Calculated properties

Q: What does r2SCAN meta-GGA give for Os on Hf's site in monoclinic HfO2 in P21/c (net spin 3 μB at charge +1 and 2 μB at charge 0) (remark: such energies were too low in their lab check)?
A: The classical (Franck-Condon) emission energy for radiative electron capture at charge +1 is 1.72 eV and the vertical optical ionization energy, electron to the conduction band, initial charge state 0 is 3.25 eV.